Simulation summary

Calculations on the (110) surface of CaSn2S3 (I4/mmm) (11.4 Å film) with HSE06 yield an ionisation energy of 4.6 eV.